According to PBEsol+U, SnZnAsP (I2_12_12_1) (+3.6% uniaxial strain along [100]) has a calculated direct band gap of 0.374 eV.

According to MS-PBEl, LiRh7 (Fm-3m) has a formation enthalpy of -0.05 eV per atom.

At the r²SCAN+D3(BJ) level, C6H10Br2HgN2S4 (P-1) (at 1.5 GPa) shows a hole eff. mass (directional harmonic avg.) of 2.999 m_0.

At the HSE06 level, WGaBiO6 (P312) shows a crystallographic density Dx of 8.104 g/cm3, a unit-cell parameter a of 5.155 angstrom and a c of 4.974 angstrom.

At the HSEsol level, tetragonal Nb5Ge3 (at 5 GPa) shows a density of states within about 0.4 eV of the Fermi energy of 0.332 states/eV per atom.

According to SevenNet-l3i5+D3(BJ) (machine-learned potential), F (Fmmm) (at 6 GPa) has a cell volume per atom of 9.5 Å^3/atom.

At the r2SCAN level, Ga4BPAs4 (Imm2) shows a formation enthalpy of -0.28 eV per atom.

At the PBEsol level, SmAsSe (P4/nmm) (-3.6% biaxial strain in the (001) plane) shows a cell volume per atom of 21.6 Å^3/atom.

According to WC, Cd6S2SeTe3 (Cm) has a calculated direct band gap of 0.256 eV.

At the PET-OMat-S (machine-learned potential) level, Sn4S6SeTe (R3m) shows a formation enthalpy of -0.33 eV per atom.

At the LDA level, bcc W (remark: doubtful: the pseudopotential, basis or grid may have caused an error) shows a density of states within about 0.2 eV of the Fermi energy of 0.591 states/eV per atom.

According to r2SCAN, NiSr2TeO6 (Immm) (spins parallel) has a magnetic moment of 0.20 μB per atom.